Relaxed structures from a DFT study of the etch step *NiI + *I → NiI2(g) (the Ni is an adatom, and takes I from the terrace) on Ni(111) with 1.2 I per nm² on its terrace

They can include metastable forms and reference structures, such as a clean host or a free molecule. Learned potentials proposed many of the starting structures, and made any amorphous part.

A slab (2 I and 65 Ni atoms, net moment 50.6 μB), relaxed in r2SCAN+rVV10 with the first 32 atoms held:
67
Lattice="9.8011 0 0 -4.9006 8.488 0 0 0 20" pbc="T T F"
Ni 0 1.415 6
Ni 2.45 1.415 6
Ni 4.901 1.415 6
Ni 7.351 1.415 6
Ni -1.225 3.537 6
Ni 1.225 3.537 6
Ni 3.675 3.537 6
Ni 6.126 3.537 6
Ni -2.45 5.659 6
Ni 0 5.659 6
Ni 2.45 5.659 6
Ni 4.901 5.659 6
Ni -3.675 7.781 6
Ni -1.225 7.781 6
Ni 1.225 7.781 6
Ni 3.675 7.781 6
Ni 1.225 0.707 8.001
Ni 3.675 0.707 8.001
Ni 6.126 0.707 8.001
Ni 8.576 0.707 8.001
Ni 0 2.829 8.001
Ni 2.45 2.829 8.001
Ni 4.901 2.829 8.001
Ni 7.351 2.829 8.001
Ni -1.225 4.951 8.001
Ni 1.225 4.951 8.001
Ni 3.675 4.951 8.001
Ni 6.126 4.951 8.001
Ni -2.45 7.073 8.001
Ni 0 7.073 8.001
Ni 2.45 7.073 8.001
Ni 4.901 7.073 8.001
Ni 2.456 0.011 10.025
Ni -1.22 2.13 9.995
Ni 1.235 2.115 9.979
Ni 3.675 2.125 10.001
Ni 6.123 2.138 10.017
Ni -2.453 4.248 9.991
Ni 0.006 4.247 9.985
Ni 2.463 4.24 9.977
Ni 4.89 4.235 10.026
Ni -1.234 6.358 10
Ni 1.229 6.358 9.981
Ni 3.694 6.351 10.006
Ni 6.129 6.357 9.989
Ni -4.894 8.482 9.99
Ni 0.006 8.487 9.993
Ni 2.45 8.482 9.996
Ni 1.185 3.522 11.913
Ni -0.019 1.397 11.962
Ni 2.444 1.397 12.038
Ni 4.924 1.387 11.971
Ni 7.36 1.398 11.982
Ni -1.211 3.522 11.98
Ni 3.675 3.53 12.027
Ni 6.141 3.499 12.013
Ni -2.401 5.683 11.995
Ni 0.015 5.676 11.993
Ni 2.456 5.679 11.961
Ni 4.878 5.685 12.013
Ni -3.676 7.796 11.971
Ni -1.203 7.78 11.975
Ni 1.233 7.773 12.003
Ni 3.671 7.786 11.976
Ni 1.336 4.82 13.766
I 6.197 4.989 14.142
I 2.659 2.706 14.365

A slab (2 I and 65 Ni atoms, net moment 50.5 μB), relaxed in r2SCAN+rVV10 with the first 32 atoms held:
67
Lattice="9.8011 0 0 -4.9006 8.488 0 0 0 20" pbc="T T F"
Ni 0 1.415 6
Ni 2.45 1.415 6
Ni 4.901 1.415 6
Ni 7.351 1.415 6
Ni -1.225 3.537 6
Ni 1.225 3.537 6
Ni 3.675 3.537 6
Ni 6.126 3.537 6
Ni -2.45 5.659 6
Ni 0 5.659 6
Ni 2.45 5.659 6
Ni 4.901 5.659 6
Ni -3.675 7.781 6
Ni -1.225 7.781 6
Ni 1.225 7.781 6
Ni 3.675 7.781 6
Ni 1.225 0.707 8.001
Ni 3.675 0.707 8.001
Ni 6.126 0.707 8.001
Ni 8.576 0.707 8.001
Ni 0 2.829 8.001
Ni 2.45 2.829 8.001
Ni 4.901 2.829 8.001
Ni 7.351 2.829 8.001
Ni -1.225 4.951 8.001
Ni 1.225 4.951 8.001
Ni 3.675 4.951 8.001
Ni 6.126 4.951 8.001
Ni -2.45 7.073 8.001
Ni 0 7.073 8.001
Ni 2.45 7.073 8.001
Ni 4.901 7.073 8.001
Ni -1.206 2.115 10.001
Ni 1.227 2.118 9.999
Ni 3.668 2.117 9.985
Ni 6.13 2.112 10.002
Ni -2.444 4.241 9.986
Ni 0.005 4.247 9.981
Ni 2.455 4.249 9.973
Ni 4.903 4.251 9.983
Ni -3.67 6.372 9.997
Ni -1.202 6.358 10.026
Ni 1.233 6.357 10
Ni 3.664 6.363 10.027
Ni -4.895 8.483 9.993
Ni -2.455 8.478 9.993
Ni 0.005 8.485 9.995
Ni 2.461 8.474 10.001
Ni 1.208 3.509 11.916
Ni 0.001 1.424 12.029
Ni 2.49 1.41 11.985
Ni 4.902 1.417 12.007
Ni 7.333 1.425 11.971
Ni -1.245 3.533 11.956
Ni 3.709 3.533 11.957
Ni 6.132 3.533 11.978
Ni -2.442 5.642 11.975
Ni 4.923 5.629 11.959
Ni -0.008 5.653 12.038
Ni 2.471 5.661 12.028
Ni -3.646 7.761 12.007
Ni -1.215 7.782 11.977
Ni 1.215 7.802 11.966
Ni 3.666 7.775 12.011
Ni 2.421 2.98 13.765
I 4.92 8.451 14.183
I 1.329 5.222 14.36

A slab (2 I and 65 Ni atoms, net moment 50.7 μB), relaxed in r2SCAN+rVV10 with the first 32 atoms held:
67
Lattice="9.8011 0 0 -4.9006 8.488 0 0 0 20" pbc="T T F"
Ni 0 1.415 6
Ni 2.45 1.415 6
Ni 4.901 1.415 6
Ni 7.351 1.415 6
Ni -1.225 3.537 6
Ni 1.225 3.537 6
Ni 3.675 3.537 6
Ni 6.126 3.537 6
Ni -2.45 5.659 6
Ni 0 5.659 6
Ni 2.45 5.659 6
Ni 4.901 5.659 6
Ni -3.675 7.781 6
Ni -1.225 7.781 6
Ni 1.225 7.781 6
Ni 3.675 7.781 6
Ni 1.225 0.707 8.001
Ni 3.675 0.707 8.001
Ni 6.126 0.707 8.001
Ni 8.576 0.707 8.001
Ni 0 2.829 8.001
Ni 2.45 2.829 8.001
Ni 4.901 2.829 8.001
Ni 7.351 2.829 8.001
Ni -1.225 4.951 8.001
Ni 1.225 4.951 8.001
Ni 3.675 4.951 8.001
Ni 6.126 4.951 8.001
Ni -2.45 7.073 8.001
Ni 0 7.073 8.001
Ni 2.45 7.073 8.001
Ni 4.901 7.073 8.001
Ni 0.001 0.003 9.992
Ni 2.459 0.017 10.03
Ni 4.908 0.005 10.004
Ni 7.349 0.011 10.028
Ni -1.225 2.128 9.998
Ni 1.231 2.117 9.981
Ni 3.68 2.125 10.002
Ni 6.129 2.123 9.996
Ni -2.447 4.238 9.992
Ni -0.006 4.236 10.011
Ni 2.462 4.238 9.97
Ni 4.905 4.225 10.04
Ni -3.67 6.36 9.99
Ni -1.225 6.364 9.979
Ni 1.228 6.36 9.978
Ni 3.677 6.361 9.977
Ni 1.201 3.528 11.913
Ni 0.009 1.38 11.953
Ni 2.448 1.397 12.043
Ni 4.904 1.377 11.967
Ni 7.356 1.364 12.018
Ni 3.694 3.548 12.03
Ni -1.196 3.562 12.032
Ni 6.111 3.558 12.01
Ni -2.446 5.686 11.963
Ni 0.002 5.683 11.986
Ni 2.466 5.674 11.954
Ni 4.907 5.68 11.971
Ni -3.675 7.77 11.986
Ni -1.219 7.765 11.986
Ni 1.227 7.753 12.012
Ni 3.687 7.762 11.977
Ni 1.32 4.852 13.764
I 7.352 2.806 14.164
I 2.713 2.778 14.36

A molecule (2 I and 1 Ni atoms, net moment 2 μB), relaxed in r2SCAN+rVV10:
3
pbc="F F F"
Ni 0 0 0
I 0.953 -0.38 2.127
I -0.954 0.38 -2.127

A slab (2 I and 65 Ni atoms, net moment 50.5 μB), relaxed in r2SCAN+rVV10 with the first 32 atoms held:
67
Lattice="9.8011 0 0 -4.9006 8.488 0 0 0 20" pbc="T T F"
Ni 0 1.415 6
Ni 2.45 1.415 6
Ni 4.901 1.415 6
Ni 7.351 1.415 6
Ni -1.225 3.537 6
Ni 1.225 3.537 6
Ni 3.675 3.537 6
Ni 6.126 3.537 6
Ni -2.45 5.659 6
Ni 0 5.659 6
Ni 2.45 5.659 6
Ni 4.901 5.659 6
Ni -3.675 7.781 6
Ni -1.225 7.781 6
Ni 1.225 7.781 6
Ni 3.675 7.781 6
Ni 1.225 0.707 8.001
Ni 3.675 0.707 8.001
Ni 6.126 0.707 8.001
Ni 8.576 0.707 8.001
Ni 0 2.829 8.001
Ni 2.45 2.829 8.001
Ni 4.901 2.829 8.001
Ni 7.351 2.829 8.001
Ni -1.225 4.951 8.001
Ni 1.225 4.951 8.001
Ni 3.675 4.951 8.001
Ni 6.126 4.951 8.001
Ni -2.45 7.073 8.001
Ni 0 7.073 8.001
Ni 2.45 7.073 8.001
Ni 4.901 7.073 8.001
Ni -1.222 2.121 9.986
Ni 1.236 2.124 9.998
Ni 3.68 2.117 9.985
Ni 6.113 2.11 10.016
Ni -2.447 4.242 9.986
Ni 0.004 4.249 9.984
Ni 2.453 4.242 9.987
Ni 4.896 4.236 9.99
Ni -3.671 6.362 9.985
Ni -1.202 6.374 10.048
Ni 1.227 6.361 9.998
Ni 3.664 6.353 10.016
Ni -4.895 8.485 9.986
Ni -2.438 8.48 9.983
Ni 0 8.485 9.999
Ni 2.445 8.479 9.992
Ni 2.416 1.4 11.948
Ni -0.013 1.401 11.982
Ni 4.936 1.427 12.025
Ni 7.368 1.414 11.978
Ni -1.245 3.523 11.96
Ni 1.205 3.504 11.96
Ni 3.698 3.541 11.964
Ni 6.138 3.545 11.976
Ni -2.458 5.647 11.983
Ni -0.011 5.649 12.022
Ni 2.485 5.676 12.023
Ni 4.92 5.655 11.975
Ni -3.691 7.761 11.959
Ni -1.235 7.767 12.03
Ni 1.252 7.79 11.956
Ni 3.689 7.787 11.979
Ni 2.505 2.812 13.863
I 3.827 0.764 14.317
I 1.368 4.978 14.305

A slab (2 I and 65 Ni atoms, net moment 50.5 μB), relaxed in r2SCAN+rVV10 with the first 32 atoms held:
67
Lattice="9.8011 0 0 -4.9006 8.488 0 0 0 20" pbc="T T F"
Ni 0 1.415 6
Ni 2.45 1.415 6
Ni 4.901 1.415 6
Ni 7.351 1.415 6
Ni -1.225 3.537 6
Ni 1.225 3.537 6
Ni 3.675 3.537 6
Ni 6.126 3.537 6
Ni -2.45 5.659 6
Ni 0 5.659 6
Ni 2.45 5.659 6
Ni 4.901 5.659 6
Ni -3.675 7.781 6
Ni -1.225 7.781 6
Ni 1.225 7.781 6
Ni 3.675 7.781 6
Ni 1.225 0.707 8.001
Ni 3.675 0.707 8.001
Ni 6.126 0.707 8.001
Ni 8.576 0.707 8.001
Ni 0 2.829 8.001
Ni 2.45 2.829 8.001
Ni 4.901 2.829 8.001
Ni 7.351 2.829 8.001
Ni -1.225 4.951 8.001
Ni 1.225 4.951 8.001
Ni 3.675 4.951 8.001
Ni 6.126 4.951 8.001
Ni -2.45 7.073 8.001
Ni 0 7.073 8.001
Ni 2.45 7.073 8.001
Ni 4.901 7.073 8.001
Ni 2.459 0.012 10.021
Ni 4.902 -0.001 9.999
Ni -1.22 2.138 10.013
Ni 1.233 2.108 9.973
Ni 3.673 2.129 10.008
Ni 6.124 2.124 9.991
Ni -2.447 4.245 9.99
Ni -0.002 4.246 9.98
Ni 2.461 4.242 9.978
Ni 4.892 4.236 10.019
Ni -3.653 6.352 10.015
Ni -1.218 6.359 9.992
Ni 1.22 6.35 10.011
Ni 3.682 6.361 9.978
Ni -4.895 8.483 9.987
Ni 2.453 8.484 9.989
Ni 1.205 3.505 11.878
Ni -0.01 1.385 11.961
Ni 2.446 1.402 12.045
Ni 4.923 1.404 11.975
Ni 7.35 1.401 11.98
Ni -1.237 3.499 12.014
Ni 6.12 3.528 11.966
Ni -2.46 5.672 12.006
Ni 0.044 5.688 12.023
Ni 2.476 5.687 11.966
Ni 4.905 5.678 11.977
Ni -3.681 7.78 11.984
Ni -1.218 7.793 11.971
Ni 1.241 7.796 11.992
Ni 3.681 7.782 11.977
Ni 3.69 3.56 12.053
Ni 1.412 4.643 13.812
I -1.086 4.894 14.263
I 2.915 2.714 14.383

A slab (2 I and 65 Ni atoms, net moment 50.5 μB), relaxed in r2SCAN+rVV10 with the first 32 atoms held:
67
Lattice="9.8011 0 0 -4.9006 8.488 0 0 0 20" pbc="T T F"
Ni 0 1.415 6
Ni 2.45 1.415 6
Ni 4.901 1.415 6
Ni 7.351 1.415 6
Ni -1.225 3.537 6
Ni 1.225 3.537 6
Ni 3.675 3.537 6
Ni 6.126 3.537 6
Ni -2.45 5.659 6
Ni 0 5.659 6
Ni 2.45 5.659 6
Ni 4.901 5.659 6
Ni -3.675 7.781 6
Ni -1.225 7.781 6
Ni 1.225 7.781 6
Ni 3.675 7.781 6
Ni 1.225 0.707 8.001
Ni 3.675 0.707 8.001
Ni 6.126 0.707 8.001
Ni 8.576 0.707 8.001
Ni 0 2.829 8.001
Ni 2.45 2.829 8.001
Ni 4.901 2.829 8.001
Ni 7.351 2.829 8.001
Ni -1.225 4.951 8.001
Ni 1.225 4.951 8.001
Ni 3.675 4.951 8.001
Ni 6.126 4.951 8.001
Ni -2.45 7.073 8.001
Ni 0 7.073 8.001
Ni 2.45 7.073 8.001
Ni 4.901 7.073 8.001
Ni -1.222 2.12 9.986
Ni 1.234 2.127 9.997
Ni 3.68 2.117 9.984
Ni 6.112 2.11 10.016
Ni -2.448 4.241 9.986
Ni 0.005 4.249 9.986
Ni 2.453 4.243 9.99
Ni 4.896 4.237 9.989
Ni -3.671 6.362 9.986
Ni -1.202 6.373 10.048
Ni 1.228 6.361 9.998
Ni 3.664 6.353 10.016
Ni -4.895 8.485 9.986
Ni -2.438 8.479 9.983
Ni 0.001 8.485 10
Ni 2.444 8.48 9.992
Ni 2.414 1.397 11.936
Ni -0.014 1.4 11.982
Ni 4.932 1.428 12.028
Ni 7.367 1.414 11.978
Ni -1.244 3.523 11.959
Ni 1.21 3.502 11.975
Ni 3.7 3.54 11.962
Ni 6.138 3.546 11.976
Ni -2.457 5.648 11.984
Ni -0.013 5.65 12.017
Ni 2.485 5.677 12.027
Ni 4.92 5.655 11.975
Ni -3.691 7.761 11.961
Ni -1.235 7.77 12.036
Ni 1.252 7.79 11.958
Ni 3.689 7.788 11.979
Ni 2.556 2.749 13.862
I 3.892 0.72 14.336
I 1.401 4.914 14.297
